Q: What does MACE-MPA-0 (machine-learned potential) give for Pb2ZrGeO6 (space group Amm2)?
A: The average volume per atom is 14.6 Å3/atom.

Q: What does PET-OMAD-S (machine-learned potential) give for trigonal Li2TaO2 (space group P-3m1, no. 164) (shear strain of +1.5% between the [010] and [100] directions)?
A: The E_strain is 0.216 meV/atom and the shearing stress (τ) is 0.554 GPa.

Q: What does LAK give for rhombohedral LiBiO3 (space group R3c, no. 161)?
A: The effective mass of electrons is 0.48 m0.

Task: estimate the GGA-PBEsol result for rhombohedral AgCu2Al (space group R3m, no. 160) (at 1.5 gigapascals).
Answer: D(E) averaged from about 0.2 eV below to about 0.2 eV above EF 0.269 states/eV per atom

Task: estimate the GGA-PBE result for ZrCuPb (space group P63/mmc).
Answer: average volume per atom 19.8 Å3/atom

Q: What does vdW-DF-cx give for rhombohedral ZnSiPAs (space group R3m, no. 160) (-1% (0001) biaxial strain)?
A: The density of states at the Fermi energy is 0.286 states/eV per atom, the mean magnitude of the group velocity on the Fermi surface is 4.419 10⁵ m/s, the E_strain is 1.773 meV/atom and the half-trace of the in-plane stress tensor (compression negative) is -1.340 GPa.

Task: estimate the PBE+D3(BJ) result for orthorhombic CuGaSTe (space group I212121, no. 24).
Answer: average volume per atom 22.7 Å3/atom

Measurements on GaN (P63mc) at ambient pressure find a band gap of 3.45 eV (298 K, direct).
Q: What does GW (G0W0@PBEsol) give for wurtzite GaN (at 16 gigapascals)?
A: The calculated lowest direct band-gap energy E_dir is 3.735 eV.

Q: What does GGA-PBEsol give for orthorhombic CrNb2CN2 (space group Immm, no. 71) (+2.4% (001) biaxial strain)?
A: The longest N bond length in the first coordination shell is 2.271 angstrom and the relative change in the (001) interplanar spacing is -1.808 %.

Experimentally, unstrained MnPd (P4/mmm) has a band gap of 0 eV (metallic, no gap).
Task: estimate the PW91 result for cubic MnPd (space group Pm-3m, no. 221) (lattice fixed to that of MnHg).
Answer: calculated band gap 0.00 eV

Q: What does LAK give for rhombohedral AlVC2 (space group R3m, no. 160)?
A: The calculated band gap is 0.97 eV.

Q: What does PET-OMat-S (machine-learned potential) give for monoclinic ordered Ge0.5Si0.5O2 (space group P21, no. 4) (-1.5% (001) biaxial strain) (remark: without LO-TO splitting)?
A: The highest phonon wavenumber at q = 0 (without LO–TO splitting) is 1128 cm^-1.

Q: What does PBEsol+U give for tetragonal LiLaV2O7 (space group I-4m2, no. 119) (uniaxial [110] strain of +1%)?
A: The E_strain is 0.719 meV/atom and the uniaxial stress σ (positive in tension) is 1.998 GPa.

Task: estimate the GGA-PBE result for L12 AuAg3 (space group Pm-3m, no. 221).
Answer: average volume per atom 17.7 Å3/atom

Task: estimate the DFT-LDA result for t-HfO2 (-3.6% (100) biaxial strain).
Answer: effective mass of electrons 0.66 m0

Task: estimate the r2SCAN+D4 result for rhombohedral Bi5Sb3 (space group R3m, no. 160) (uniaxial [11-20] strain of -0.8%).
Answer: average volume per atom 34.1 Å3/atom